First-principles data

We ran HISS on a Si vacancy near the interface of SiO2 on Si0.75Ge0.25(110) strained to Si (2.6 Å into the Si0.75Ge0.25 from interface 2, at a site bonded to 2 Ge + 2 Si) (remark: one site in one model; includes a wider rearrangement of the stack; the same calculation in HSE06 missed its lab check) and found that its Et − Ev (0/-1), Si0.75Ge0.25 is 0.76 eV.